Calculated properties

compound  case  theory  remark  mean Born dynamical charge of yttrium in the a direction [e]  average Born effective charge of Y along the b axis [e]  average Born effective charge of Y along the c axis [e]  mean Born dynamical charge of oxygen in the a direction [e]  average Born effective charge of O along the b axis [e]  average Born effective charge of O along the c axis [e]
Y-substituted perovskite SrHfO₃ (1 Y_Hf + 1 H_i per 8 f.u.)  lowest-energy configuration found, zero stress, space group P1, pseudocubic axes with a ≤ b ≤ c  PBEsol on r2SCAN+rVV10 geometries  not checked against measurements  4.50  3.67  4.41  -2.70  -2.61  -2.68